Calculated properties

According to GGA-PBEsol, a neutral Ni monovacancy (next to 4 Ga and 8 Ni) in PtNi5Ga2 (No. 139) (32-atom cell, from the pure elements) has an E_form of 1.44 eV. At the HSE level, a neutral O monovacancy in strontium copper oxychloride (No. 139) (35-atom cell, from the pure elements) (remark: doubtful: it includes the strain energy of another functional's geometry) shows an E_form of 1.98 eV. According to r²SCAN, a neutral Cu monovacancy (5-fold site) in Ca2Cu3NiAs4 (No. 115) (30-atom cell, from the pure elements) has an E_form of 0.20 eV. According to r2SCAN+rVV10, a neutral H interstitial in RbBeF3 (P212121) (40-atom cell, from the pure elements) has an E_form of 2.39 eV. At the r²SCAN level, neutral In on the Ni site (next to 4 In and 8 Ni) in ordered Ni3In0.5Ga0.5 (No. 123) (32-atom cell, from the pure elements) shows an E_form of 0.89 eV. According to LDA, a neutral Sb interstitial in LaNiSb2 (No. 129) (32-atom cell, from the pure elements) (remark: doubtful: it includes the strain energy of another functional's geometry) has an E_form of 1.49 eV. At the r2SCAN+D3(BJ)-ATM level, a neutral P monovacancy (site 2 of 3) in Ga7P3As3Sb (No. 8) (42-atom cell, from the pure elements) shows an E_form of 3.71 eV. At the HSE level, neutral Ga on the P site (next to 2 Ga and 2 In) in InGa6P2As5 (No. 8) (28-atom cell, from the pure elements) (remark: doubtful: it includes the strain energy of another functional's geometry) shows an E_form of 2.74 eV. According to HSE, a neutral Al monovacancy (site 5 of 7) in Al7P5As2 (No. 160) (56-atom cell, from the pure elements) (remark: doubtful: it includes the strain energy of another functional's geometry) has an E_form of 5.70 eV. According to r2SCAN+SOC, a neutral Mg vacancy in MgGa2Al2 (I4/mmm) (45-atom cell, from the pure elements) (remark: doubtful: it includes the strain energy of another functional's geometry) has an E_form of 0.52 eV. According to HSE, a neutral Mo vacancy (3-fold site) in Nb2MoAlC2 (P3m1) (48-atom cell, from the pure elements) (remark: doubtful: it includes the strain energy of another functional's geometry) has an E_form of 1.09 eV. According to HSE, a neutral C interstitial defect in Pd3Ni5Ge4 (No. 6) (24-atom cell, from the pure elements) (remark: doubtful: it includes the strain energy of another functional's geometry) has an E_form of 2.29 eV. At the LDA level, a neutral Te monovacancy (site 2 of 2) in Sr4Te3 (No. 166) (28-atom cell, Sr-rich) (remark: doubtful: it includes the strain energy of another functional's geometry) shows an E_form of 1.31 eV. At the r²SCAN level, a neutral Pb monovacancy (site 2 of 6) in ordered PbSe0.375Te0.625 (No. 25) (32-atom cell, from the pure elements) shows an E_form of 2.19 eV. According to rMS-RPBEl, a neutral Sn vacancy (next to 2 Ge and 2 Si) in SnGe6Si (Cm) (32-atom cell, from the pure elements) (remark: doubtful: it includes the strain energy of another functional's geometry) has an E_form of 2.70 eV. According to optB88-vdW, a neutral Pt monovacancy (site 4 of 5) in MgHfPt14 (No. 123) (32-atom cell, from the pure elements) (remark: doubtful: it includes the strain energy of another functional's geometry) has an E_form of 1.07 eV. According to LDA, neutral Ga on the Pd site in BaPdGa6 (No. 123) (32-atom cell, from the pure elements) (remark: doubtful: it includes the strain energy of another functional's geometry) has an E_form of 1.17 eV. At the HSE level, a neutral In monovacancy (next to 1 Ag, 12 Cu and 3 In) in AgCu8In3 (No. 8) (36-atom cell, from the pure elements) (remark: doubtful: it includes the strain energy of another functional's geometry) shows an E_form of 1.07 eV. According to HSE, a neutral Sb-on-Ga antisite (site 3 of 3) in Ga6AsSb5 (C2) (36-atom cell, from the pure elements) (remark: doubtful: it includes the strain energy of another functional's geometry) has an E_form of 2.27 eV. At the HSE level, a neutral Al-on-Au antisite in Sr2Au2Al (Fdd2) (30-atom cell, from the pure elements) (remark: doubtful: it includes the strain energy of another functional's geometry) shows an E_form of 1.09 eV. At the MS1 level, a neutral Ba vacancy (next to 2 Al and 10 Ga) in Ba2Ga3Al (Fmmm) (24-atom cell, from the pure elements) (remark: doubtful: it includes the strain energy of another functional's geometry) shows an E_form of 3.04 eV. At the r2SCAN+SOC level, a neutral Zn monovacancy (site 1 of 5) in CdHgZn5Te7 (No. 160) (42-atom cell, from the pure elements) (remark: doubtful: it includes the strain energy of another functional's geometry) shows an E_form of 2.33 eV. According to MACE-MPA-0+D3(BJ) (machine-learned potential), neutral As on the Sb site (site 3 of 4) in ordered Ga0.625Al0.375As0.5Sb0.5 (No. 8) (32-atom cell, from the pure elements) has an E_form of -0.57 eV. At the r²SCAN level, a neutral Ni-on-Cu antisite in Ru2NiCu (P2/m) (32-atom cell, from the pure elements) shows an E_form of -0.32 eV. At the LDA level, a neutral Zn monovacancy (site 2 of 5) in ordered Mg0.25Cd0.125Zn0.625O (No. 156) (64-atom cell, from the pure elements) (remark: doubtful: it includes the strain energy of another functional's geometry) shows an E_form of 6.06 eV. At the GGA-PBEsol level, a neutral Zr monovacancy in Hf3Zr3TaN8 (No. 166) (30-atom cell, from the pure elements) shows an E_form of 3.76 eV. At the PET-OMat-S (machine-learned potential) level, a neutral Mg monovacancy in ordered CaMg0.5Zn1.5 (No. 194) (36-atom cell, from the pure elements) shows an E_form of 0.86 eV. According to HSE, a neutral H interstitial in LiLuTe2 (P-3m1) (36-atom cell, from the pure elements) (remark: doubtful: it includes the strain energy of another functional's geometry) has an E_form of 1.86 eV. At the r2SCAN+SOC level, neutral W on the Al site (next to 6 Al and 6 V) in V3WAl2C2 (No. 156) (32-atom cell, from the pure elements) (remark: doubtful: it includes the strain energy of another functional's geometry) shows an E_form of 1.53 eV. At the HSE level, a neutral Rh vacancy (14-fold site) in Y2Rh5P2 (P4/mmm) (36-atom cell, from the pure elements) (remark: doubtful: it includes the strain energy of another functional's geometry) shows an E_form of 1.63 eV. At the MACE-MPA-0 (machine-learned potential) level, a neutral As vacancy in YZnAsO (R-3m) (32-atom cell, from the pure elements) shows an E_form of 2.09 eV. At the r²SCAN level, a neutral Yb monovacancy in YbZn2As2 (No. 164) (30-atom cell, from the pure elements) (remark: doubtful) shows an E_form of 2.80 eV.